Computed values

At the r²SCAN with HSE06 band edges level, Cuᵢ in Sr(NO₃)₂ (space group Pa-3, #205) (host decomposition products as atomic reservoirs) (remark: further charges may be stable) shows a defect formation energy at the valence band maximum (q = +2) of -0.81 eV, a defect formation energy at the valence band maximum (q = +1) of 0.21 eV and a defect formation energy at the valence band maximum (q = 0) of 4.47 eV.